Simulation summary

When an ordered monolayer of the sulfonic acid C10H5F17O3S (R-SO3H → RSO3* + ½ H2, R = 1H,1H,2H,2H-perfluorodecyl) on bare Al(111) surface (3.63 molecules per square nanometre, with 1 in the computational cell) is calculated with optB88-vdW on rev-vdW-DF2 geometries (remark: not checked against measurements; noisy by about 0.05 eV), the work function of the unfunctionalized surface is 4.23 eV.

We ran r²SCAN+rVV10 on rev-vdW-DF2 geometries on an ordered monolayer of the thiol C6H5F9S (R-SH → RS* + ½ H2, R = 1H,1H,2H,2H-perfluorohexyl) on bare Ir(111) surface (3.14 molecules per square nanometre, with 2 in the computational cell) (remark: not checked against measurements) and found that its work function of the unfunctionalized surface is 5.64 eV.